Crystal & Symmetry & System & Theory & Largest lasting magnetic moment of any d shell in the paramagnetic regime [μ_B] & Largest instantaneous d-electron local moment [μ_B] & Quasiparticle mass enhancement \\
\hline
TmCo2Ge2 & I4/mmm & (100) surface, 3.9 Å film & PBEsol+DMFT & 0.332 & 1.436 & 1.465 \\